{"compound": "Ir2MnTi", "space_group": "P4/mmm", "method": "r²SCAN", "magnetic moment per atom [μ_B/atom]": 0.00}
{"compound": "CuLaCaSe2S", "space_group": "Cmcm", "method": "HSE06", "computed band-gap energy [eV]": 1.87}
{"compound": "SrLi2K2F7", "space_group": "C2/m", "method": "r²SCAN", "energy separation between the spin-up and spin-down valence-band maxima [eV]": 0.10}
{"compound": "ordered Cd0.25Zn0.75Al2S4", "space_group": "R3m", "method": "HSE06", "computed band-gap energy [eV]": 3.44}
{"compound": "CuMg30AlO32", "space_group": "P4/mmm", "method": "r2SCAN shifted to the HSE06 gap", "direct-transition absorption onset at α = 1 × 10⁴ cm⁻¹ [eV]": 6.32, "computed optical absorption onset relative to E_g [eV]": 2.78, "direct-transition absorption onset at α = 10 × 10⁴ cm⁻¹ [eV]": 7.29, "direct absorption coefficient at 589 nm [per μm]": 0.00, "ideal PCE at 0.5 μm absorber thickness (direct transitions only) [%]": 0.0}
{"compound": "K3LuB2O6", "space_group": "Pnnm", "method": "HSE06", "computed band-gap energy [eV]": 4.90}
{"compound": "FeLi6Br8", "space_group": "I4/mmm", "method": "r2SCAN+U", "average spin moment per Fe atom including induced moments [μB]": 4}
{"compound": "Ga2Pt2CoMnTi2", "space_group": "P-4m2", "method": "r²SCAN", "occupation n_3d per Ti atom": 2.9, "occupied Ti 3d band centre relative to E_F [eV]": -2.63, "occupation n_3d per Mn atom": 5.7, "occupied Mn 3d band centre relative to E_F [eV]": -2.61, "occupation n_3d per Co atom": 7.8, "occupied Co 3d band centre relative to E_F [eV]": -2.69}
{"compound": "ZnV2O(PO4)2", "space_group": "Pnma", "method": "r2SCAN+U shifted to the HSE06 gap", "refractive index along the a axis at 589 nm": 1.90, "refractive index for 589 nm light polarised parallel to the b-axis": 2.00, "index of refraction for c-polarized light (589 nm)": 1.87}
{"compound": "Ru2NiSr6O12", "space_group": "C2/m", "method": "r2SCAN+U", "magnetic moment per atom [μ_B/atom]": 0.00}
{"compound": "Pd4MnMg2Sb", "space_group": "R-3m", "method": "r²SCAN", "occupation n_5p per Sb atom": 3.8, "occupied Sb 5p band centre relative to E_F [eV]": -4.19}
{"compound": "MoCu2CaBa2O8", "space_group": "P4/mmm", "method": "r2SCAN+U", "occupation n_5p per Ba atom": 5.9, "occupied Ba 5p band centre relative to E_F [eV]": -11.39, "occupation n_3d per Cu atom": 9.2, "occupied Cu 3d band centre relative to E_F [eV]": -3.72, "occupation n_4d per Mo atom": 3.4, "occupied Mo 4d band centre relative to E_F [eV]": -5.58}
{"compound": "MoAlLaO6", "space_group": "P312", "method": "r²SCAN", "nearest-neighbour Al–O distance [angstrom]": 1.90, "nearest-neighbour Mo–O distance [angstrom]": 1.91, "nearest-neighbour La–O distance [angstrom]": 2.45}
{"compound": "PdCsSe", "space_group": "C2/m", "method": "r2SCAN+rVV10", "occupation n_5p per Cs atom": 6.0, "occupied Cs 5p band centre relative to E_F [eV]": -9.31, "occupation n_4d per Pd atom": 9.3, "occupied Pd 4d band centre relative to E_F [eV]": -2.60, "occupation n_4p per Se atom": 4.8, "occupied Se 4p band centre relative to E_F [eV]": -3.09}
{"compound": "GaNa3Se3", "space_group": "P21/c", "method": "r2SCAN+rVV10", "energy above the hull (EAH) [meV per atom]": 0.0, "atomisation energy per atom [eV/atom]": 3.22, "crystallographic density D_x [g/cc]": 3.59}
{"compound": "C13H9CoNO5", "space_group": "Imma", "method": "r2SCAN+rVV10", "occupation n_2p per N atom": 2.2, "band center ε_2p − E_VBM of occupied N states [eV]": -8.15, "occupation n_1s per H atom": 0.6, "band center ε_1s − E_VBM of occupied H states [eV]": -7.52, "occupation n_3d per Co atom": 7.2, "band center ε_3d − E_VBM of occupied Co states [eV]": -2.16}
{"compound": "BaSe2F10", "space_group": "C2/c", "method": "r2SCAN+rVV10", "m* of holes at 24° from the normal to (001) [m_0]": 1.5, "m_h* along b [m_0]": 15, "effective mass of holes in the [10−1] direction [m_0]": 24}
{"compound": "CoSrP", "space_group": "P213", "method": "r²SCAN", "magnetic moment per atom [μ_B/atom]": 0.00}
{"compound": "Sn4PTe2Se", "space_group": "P2/m", "method": "r2SCAN+rVV10", "CIELAB lightness L*": 88, "redness (a*)": 1, "colour coordinate b*": 2, "C* value in CIELAB color space": 2}
{"compound": "LiPrW2O8", "space_group": "P-1", "method": "HSE06", "remark": "4f levels left out", "computed minimum vertical gap between the valence and conduction bands [eV]": 5.14, "computed E_g (with SOC) [eV]": 4.96, "computed lowest direct bandgap including spin-orbit interaction [eV]": 5.08}
{"compound": "DyLaRb2S4", "space_group": "P2/m", "method": "r2SCAN+rVV10", "electron effective mass m* [m_0]": 0.63}
{"compound": "antiferrodistortive europium(II) titanate", "method": "r²SCAN", "wavelength at the reflectance minimum [nm]": 600, "R at the reflectance dip [%]": 7}
{"compound": "ordered ScSb0.75As0.25", "space_group": "Cmmm", "method": "r²SCAN", "atomic volume [A^3/atom]": 24.2}
{"compound": "CrW2V5", "space_group": "I4/mmm", "method": "r²SCAN", "incompressibility [GPa]": 207}
{"compound": "Ta2CuZn", "space_group": "P4mm", "method": "r²SCAN", "nearest-neighbour Cu–Zn distance [angstrom]": 2.53, "nearest-neighbour Ta–Cu distance [angstrom]": 2.75, "nearest-neighbour spacing d(Ta–Ta) [angstrom]": 2.80}
{"compound": "Gd4Mo4O11", "space_group": "Pbam", "method": "r2SCAN+U", "incompressibility [GPa]": 132}
{"compound": "In2Rh3Sc2", "space_group": "R-3m", "method": "r²SCAN", "average Bader volume of Sc [Å^3]": 10.5, "average Bader volume of Rh [Å^3]": 21.9, "average Bader volume of In [Å^3]": 20.6}
{"compound": "BaYTe2F", "space_group": "P4/mmm", "method": "r2SCAN+rVV10 shifted to the HSE06 gap", "static refractive index n(0)": 2.47, "electronic dielectric constant": 6.11, "real part of the complex refractive index at 589 nm": 2.90, "long-wavelength birefringence": 0.395, "birefringence at 589 nm": 0.785, "direct-transition absorption onset at α = 1 × 10⁴ cm⁻¹ [eV]": 2.08}
{"compound": "LiYP4O12 (lithium yttrium tetraphosphate)", "space_group": "C2/c", "method": "r²SCAN", "occupation n_4d per Y atom": 1.1, "band center ε_4d − E_VBM of occupied Y states [eV]": -3.20, "occupation n_3p per P atom": 1.1, "band center ε_3p − E_VBM of occupied P states [eV]": -5.42, "occupation n_2p per O atom": 5.0, "band center ε_2p − E_VBM of occupied O states [eV]": -2.56}
{"compound": "Cu3Nb", "space_group": "Pmmn", "method": "r²SCAN", "Nb 4d PDOS at E_F (states/eV/Nb atom)": 0.71, "Cu 3d PDOS at E_F (states/eV/Cu atom)": 0.088}
{"compound": "AlZnPd2La", "space_group": "I-4m2", "method": "r²SCAN", "density of states at the Fermi level [per eV per atom]": 0.51}
{"compound": "Ti2HfC", "space_group": "Cmmm", "method": "r²SCAN", "CIELAB lightness L*": 76, "redness (a*)": 3, "colour coordinate b*": 6, "C* value in CIELAB color space": 7}